Simulation summary

crystal, space group, case, method, cutoff frequency for 50% of the phonon heat transport [1/cm], cutoff frequency for 90% of the phonon heat transport [1/cm]
TbBi2O4Br, No. 123, T = 600 K, DFT (r2SCAN), 53, 313
AgGaSnSe4, I-4, at 300 K, r2SCAN+rVV10, 24, 54